DFT results

Within DFT-r2SCAN, the point defect V_Ba[0] (next to 4 Ga and 8 Pt) in Ba2Pt3Ga (Pmm2) (24-atom simulation cell, with respect to the elemental phases) is found to have a formation enthalpy of 3.79 eV. Within DFT-PBEsol, a neutral H interstitial in NbPt6Sn (P4/mmm) (32-atom cell, from the pure elements) is found to have a formation enthalpy of 0.79 eV. Within DFT-PBEsol, the point defect V_Ag[0] in Sr3Ag2Zn2P4 (P-3m1) (33-atom simulation cell, with respect to the elemental phases) is found to have a formation enthalpy of 0.51 eV. Within DFT-HSE06, the point defect O_i[0] in K2SrCd2O4 (C2/m) (27-atom simulation cell, with respect to the elemental phases) is found to have a formation enthalpy of 0.45 eV. Within MACE-MPA-0 (machine-learned potential), the point defect V_Se[0] (site 1 of 4) in Sc2GeSe4 (R3m) (28-atom simulation cell, with respect to the elemental phases) (remark: doubtful: it includes the strain energy of another functional's geometry) is found to have a formation enthalpy of 1.83 eV. The point defect Y_La[0] in La6YSe8 (I4/mmm) (30-atom simulation cell, with respect to the elemental phases) was studied in vdW-DF (remark: doubtful: it includes the strain energy of another functional's geometry), where its formation enthalpy equals 0.20 eV. Within MS0, the point defect O_i[0] in MnCr2Se4 (Fd-3m) (28-atom simulation cell, with respect to the elemental phases) (remark: doubtful: it includes the strain energy of another functional's geometry) is found to have a formation enthalpy of -0.54 eV. Within DFT-PBEsol, the point defect As_Ir[0] in ZrIrAs (P31m) (27-atom simulation cell, with respect to the elemental phases) is found to have a formation enthalpy of 1.67 eV. The point defect N_i[0] in Mg4Ga2N (I41/amd) (28-atom simulation cell, with respect to the elemental phases) was studied in SevenNet-l3i5 (machine-learned potential), where its formation enthalpy equals -0.85 eV. Within DFT-HSE06, the point defect V_Sn[0] in Nb5GaSn2 (C2/c) (32-atom simulation cell, with respect to the elemental phases) (remark: doubtful: it includes the strain energy of another functional's geometry) is found to have a formation enthalpy of 3.43 eV. Within DFT-HSE06, the point defect Pt_Rh[0] in YScRhPt (P4mm) (32-atom simulation cell, with respect to the elemental phases) (remark: doubtful: it includes the strain energy of another functional's geometry) is found to have a formation enthalpy of -0.37 eV. Within DFT-r2SCAN, the point defect V_Y[0] in Y2Ir4RhB4 (Fmmm) (33-atom simulation cell, with respect to the elemental phases) is found to have a formation enthalpy of 3.19 eV. Within r²SCAN+rVV10, the point defect V_Si[0] (site 2 of 2) in a sheet of silicon diarsenide (48-atom supercell, As-rich conditions) (remark: doubtful: it includes the strain energy of another functional's geometry) is found to have a formation enthalpy of 2.21 eV. The point defect V_Zr[0] (site 4 of 5) in ScZr12Al3 (P4/mmm) (32-atom simulation cell, with respect to the elemental phases) was studied in DFT-r2SCAN, where its formation enthalpy equals 2.28 eV. The point defect V_Cu[0] (3-fold site) in Sr3Cu4As4 (P-3m1) (33-atom simulation cell, with respect to the elemental phases) was studied in DFT-HSE06 (remark: doubtful: it includes the strain energy of another functional's geometry), where its formation enthalpy equals 1.00 eV. Within rev-vdW-DF2, the point defect H_i[0] in Pt2B (Fddd) (24-atom supercell, B-rich conditions) (remark: doubtful: it includes the strain energy of another functional's geometry) is found to have a formation enthalpy of 0.66 eV. A neutral Cu-on-Au antisite in AuCu7 (Fm-3m) (32-atom cell, Cu-rich) was studied in optB86b-vdW (remark: doubtful: it includes the strain energy of another functional's geometry), where its formation enthalpy equals -0.06 eV. Within PET-OMat-S (machine-learned potential), the point defect Ru_Pt[0] in WRu2Pt (P4/mmm) (32-atom simulation cell, with respect to the elemental phases) is found to have a formation enthalpy of 0.46 eV. The point defect V_Si[0] (site 4 of 6) in SnSi6Ge7 (Cm) (42-atom simulation cell, with respect to the elemental phases) was studied in r²SCAN+rVV10+SOC (remark: doubtful: it includes the strain energy of another functional's geometry), where its formation enthalpy equals 2.83 eV. The point defect V_C[0] in Hf3SiC (Cmcm) (30-atom simulation cell, with respect to the elemental phases) was studied in SevenNet-0 (machine-learned potential), where its formation enthalpy equals 2.24 eV. The point defect Sb_Ga[0] (site 3 of 7) in ordered Ga0.875Al0.125As0.875Sb0.125 (R3m) (48-atom simulation cell, with respect to the elemental phases) was studied in DFT-r2SCAN, where its formation enthalpy equals 2.72 eV. The point defect O_i[0] in In6Ga2N5As3 (P3m1) (48-atom simulation cell, with respect to the elemental phases) was studied in SevenNet-l3i5 (machine-learned potential) (remark: doubtful: the cells may differ in a second way, such as a distortion that only some of them made, so their differences needn't come from the stated change), where its formation enthalpy equals -2.81 eV. Within DFT-PBEsol, a neutral Tl-on-Ba antisite in Ba2TlPCl2 (P-6m2) (24-atom cell, from the pure elements) is found to have a formation enthalpy of 2.06 eV. The point defect Ge_Si[0] (site 2 of 5) in GeSi11 (P31m) (36-atom supercell, Ge-rich conditions) was studied in DFT (LDA) (remark: doubtful: it includes the strain energy of another functional's geometry), where its formation enthalpy equals 0.04 eV. Within DFT-HSE06, the point defect Rh_i[0] in La4Rh3 (I-43d) (28-atom supercell, Rh-rich conditions) (remark: doubtful: it includes the strain energy of another functional's geometry) is found to have a formation enthalpy of -0.05 eV. Within PET-OMat-S (machine-learned potential), the point defect V_Zr[0] in Zr3TaTe8 (R-3m) (24-atom simulation cell, with respect to the elemental phases) (remark: doubtful: it includes the strain energy of another functional's geometry) is found to have a formation enthalpy of 4.25 eV. The point defect V_Cs[0] in double perovskite cesium sodium lanthanum chloride (30-atom simulation cell, with respect to the elemental phases) was studied in PET-OMat-S (machine-learned potential) (remark: doubtful: the cell's symmetry or starting geometry may have kept it from a lower structure), where its formation enthalpy equals 4.62 eV. Within MACE-MPA-0 (machine-learned potential), the point defect V_Sc[0] in Sc2FeAl4Si2 (I4/mmm) (36-atom simulation cell, with respect to the elemental phases) is found to have a formation enthalpy of 3.25 eV. The point defect V_Ga[0] in GaAl2As3 (Cmc21) (72-atom simulation cell, with respect to the elemental phases) was studied in PET-OMat-S (machine-learned potential), where its formation enthalpy equals 3.14 eV. The point defect Cr_In[0] in ordered Cr2In0.5Al0.5C (P-6m2) (32-atom simulation cell, with respect to the elemental phases) was studied in rMS-RPBEl (remark: doubtful: it includes the strain energy of another functional's geometry), where its formation enthalpy equals -1.06 eV. The point defect V_In[0] (site 5 of 6) in ordered In0.75Ga0.25P0.375As0.625 (P1) (32-atom simulation cell, with respect to the elemental phases) was studied in PET-OMat-S (machine-learned potential), where its formation enthalpy equals 3.27 eV. Within DFT-HSE06, a neutral Zr-on-Ti antisite (site 2 of 2) in ZrTiN2 (P-3m1) (48-atom cell, from the pure elements) (remark: doubtful: it includes the strain energy of another functional's geometry) is found to have a formation enthalpy of -0.18 eV.